Computed values

Within r2SCAN molecular dynamics, a recoiling Si atom in SiGe (space group F-43m) (bonded to 4 Ge, 144-atom cell at 0 K, kicked about 3° off [111], 3° from pointing at a bonded neighbour, on a line that passes 0.1 Å from the Ge atom 2.4 Å ahead) is found to have a maximum excursion d_max of the primary knock-on atom (PKA) following a recoil of 17.2 eV of 2.62 Å.
A recoiling O atom in MgO (space group Fm-3m) (bonded to 6 Mg, 184-atom cell at 0 K, kicked about 3° off [100], 3° from pointing at a bonded neighbour, on a line that passes 0.1 Å from the Mg atom 2.1 Å ahead) was studied in r2SCAN molecular dynamics, where its maximum excursion d_max of the primary knock-on atom (PKA) following a recoil of 88.7 eV equals 1.44 Å, its maximum excursion d_max of the primary knock-on atom (PKA) following a recoil of 97.2 eV equals 1.47 Å and its maximum excursion d_max of the primary knock-on atom (PKA) following a recoil of 106 eV equals 1.51 Å.
Within r2SCAN molecular dynamics, a recoiling Si atom in SiO2 (α-quartz structure, bonded to 4 O, 180-atom cell at 0 K, kicked about 3° off the line of one of its bonds, away from that neighbour, 66° from pointing at a bonded neighbour, 68° from the c axis, on a line that passes 1.4 Å from the Si atom 4.7 Å ahead) is found to have a maximum excursion d_max of the primary knock-on atom (PKA) following a recoil of 35.7 eV of 4.73 Å, a maximum excursion d_max of the primary knock-on atom (PKA) following a recoil of 39.1 eV of 5.22 Å and a maximum excursion d_max of the primary knock-on atom (PKA) following a recoil of 42.8 eV of 5.50 Å.
The Si recoil in Si (silicon) (space group Fd-3m, no. 227) (bonded to 4 Si, 144-atom cell at 0 K, kicked along [1 0.47 0.85], 16° from pointing at a bonded neighbour, on a line that passes 0.7 Å from the Si atom 2.3 Å ahead) was studied in r2SCAN molecular dynamics, where its maximum excursion d_max of the primary knock-on atom (PKA) following a recoil of 6.91 eV equals 0.82 Å, its maximum excursion d_max of the primary knock-on atom (PKA) following a recoil of 8.29 eV equals 0.89 Å, its maximum excursion d_max of the primary knock-on atom (PKA) following a recoil of 9.95 eV equals 1.00 Å, its maximum excursion d_max of the primary knock-on atom (PKA) following a recoil of 11.9 eV equals 1.23 Å, its maximum excursion d_max of the primary knock-on atom (PKA) following a recoil of 13.1 eV equals 1.44 Å and its maximum excursion d_max of the primary knock-on atom (PKA) following a recoil of 14.3 eV equals 1.71 Å.